Simulation summary

* single gas-phase pair of neutral Rh and Hg atoms, lowest potential curve found, separated-atom asymptote set to zero: scalar-relativistic r2SCAN (remark: not checked against measurements) E_int at R = 1.5 Å 33.30 eV, E_int at R = 1.6 Å 21.49 eV, E_int at R = 1.8 Å 8.479 eV, E_int at R = 2 Å 2.899 eV, E_int at R = 2.2 Å 0.488 eV, E_int at R = 2.4 Å -0.337 eV
* TaAs [I41md], free-standing 0.62 nm diameter [100] nanowire, 6 atoms per repeat, as Ta3As3, 300 K, current along the wire: r²SCAN (remark: not checked against measurements) ballistic conductance G_b 5.00 G₀, G_ballistic/A 1.28 ×10¹⁵ S/m², ratio of ballistic conductance per cross-sectional area to that of the bulk 31.3, electrical conductivity normalized to the bulk value for the same constant relaxation time 31.1
* gas-phase reaction Al(CH3CH(CH2)CH3)2(N(CH3)2) → Al(CH3CH(CH2)CH3)2 + N(CH3)2: a collision-limit estimate on PBE0-D3(BJ) with Lindemann falloff (remark: not checked against measurements) log10 of the upper limit to the rate constant in s⁻¹ at 300 °C in 100 Pa of N2 -14.3
* gaseous SiCl3(acac), acac: acetylacetonato: PBE0-D3(BJ) dipole moment 8.14 D, highest occupied molecular orbital eigenvalue, ε_HOMO -7.68 eV, calculated HOMO-LUMO energy gap 5.03 eV, vibrational zero-point energy 314.2 kJ/mol, standard absolute molar entropy, 298 K 482 J/(mol K), harmonic wavenumber of the strongest infrared band 1597 1/cm
* Ge–Ge scission by HF in aqueous media (germanium modeled as the GeH(OH)2–GeH3 cluster), plus 3 explicit H2O, etchant conc. 1 M, proceeding associatively: ωB97M-V/SMD//B3LYP-D4 (remark: this method missed its lab check) E_el(reactant complex) − E_el(separated reactants) -36.9 kJ/mol, E_elec rel. to isolated reactants (TS1, Ge-F formation, 2 × H transfer) 5.3 kJ/mol, electronic energy of intermediate 1 (adduct) referenced to the infinitely separated reactants -1.1 kJ/mol, electronic energy of transition state 2, where the germanium–germanium bond breaks, relative to infinitely separated reactants 82.9 kJ/mol, INT2 electronic energy relative to infinitely separated reactants (bond broken, new substituent on the central atom) 75.3 kJ/mol, relative electronic energy of TS3 (H transfer, separated reactants set to zero) 80.2 kJ/mol
* SiHCl adsorbed on Cu(111): RPBE//rev-vdW-DF2 (remark: the same calculation in rev-vdW-DF2 missed its lab check) formation energy relative to SiH4(g), HCl(g) and H2(g) -0.52 eV
* Co [Fm-3m], C at a vacancy trap site, ferromagnetic, C with 5 Co neighbors: RPBE closest C-Co contact 1.85 Å, C–vacancy distance (vacancy on the nearest ideal Co site) 1.67 Å
* NH2- and NH-covered beta-phase Si3N4(0001) (6.0 and 6.0 per nm², respectively), C atom (in a molecule with no bond to the surface; bonded to 3 H and C) of intact adsorbed acetic acid, adsorption density 0.67 nm⁻²: PBEsol ΔSCF on r2SCAN+rVV10 geometries (remark: its lab check passed, but had no case like this) C 1s XPS peak position on a binding-energy scale zeroed at the adsorbate-free surface's vacuum level and calibrated with one measured line 289.63 eV